DFT results

Task: estimate the HSE06 result for PbSnO2 [Pmmn] (using the BaSnO2 cell parameters).
Answer: calculated smallest direct gap 1.594 eV and median energy of the optical transitions 5.244 eV

Task: estimate the GW (G0W0 from r2SCAN) result for C2H18HgN2O12S2 [P-1] (at 1 GPa).
Answer: calculated smallest direct gap 6.790 eV

Q: What does PBEsol give for InGa3BP5 [R3m] (biaxially strained by -0.75% in the (11-20) plane) (remark: doubtful: the gap is so narrow that the bands may be crossed or inverted)?
A: The calculated smallest direct gap is 0.103 eV.

Task: estimate the HSE06 result for BaSb3 [P2_1/c] (biaxially strained by -1.2% in the (001) plane).
Answer: calculated smallest direct gap 1.100 eV, energy relative to the unstrained cell 1.455 meV/atom and mean in-plane stress, positive in tension -0.488 GPa

Q: What does HSE06 give for Au2CdGeSe3Te [Cm] (remark: doubtful)?
A: The calculated smallest direct gap is 0.377 eV.

Q: What does PBEsol+D3(BJ) give for RbAgF6 [R-3]?
A: The calculated smallest direct gap is 1.239 eV.

Task: estimate the r2SCAN+D3(BJ) result for HfZrPtS6 [P3m1] (on the lattice of HfTiPtS6).
Answer: calculated smallest direct gap 1.452 eV

Task: estimate the r2SCANh result for C10H12N2O8S2 [P-1] (at 1 GPa).
Answer: calculated smallest direct gap 4.927 eV

Q: What does HSE06+D3 give for ordered AlTe0.5Se0.5 [P3m1]?
A: The calculated smallest direct gap is 2.302 eV, the shear modulus (Hill average) is 13.37 GPa, the Young's modulus (Hill average) is 33.13 GPa, the elastic constant C11 is 82.70 GPa, the elastic constant C12 is 20.47 GPa and the elastic constant C13 is 5.04 GPa.

Q: What does PBEsol+D3(BJ) give for SnGe2SSe5 [Cm]?
A: The calculated smallest direct gap is 0.623 eV.

Task: estimate the HSE06+D3 result for TiSeS4 [P2/m].
Answer: calculated smallest direct gap 1.094 eV, shear modulus (Hill average) 23.35 GPa, Young's modulus (Hill average) 56.73 GPa and Poisson's ratio (Hill average) 0.215

Q: What does HSE06+D3(BJ) give for Al4Ge4Te3S [Pm]?
A: The calculated smallest direct gap is 1.331 eV.